CrSO4F (C2/c)
functional: HSE06
calculated band gap: 4.67 eV

CdI (R3m)
functional: r2SCAN+rVV10
calculated band gap: 2.21 eV

wurtzite CdS
functional: HSE06
calculated band gap: 2.23 eV
measured: band gap 2.53 eV (298 K)

Li3Nb3MoRu4Ge4 (R3m)
functional: HSE06
calculated band gap: 0.37 eV

GaSiO2N (C2/m)
functional: r2SCAN
calculated band gap: 4.12 eV

GaBi5F6 (R32)
functional: HSE06
calculated band gap: 1.50 eV

Sn2PdS6 (P-31m)
functional: HSE06+D3
calculated band gap: 1.50 eV

hexagonal GeO2
functional: HSE06
calculated band gap: 5.48 eV
measured: band gap 6.6 eV (hexagonal, quartz type)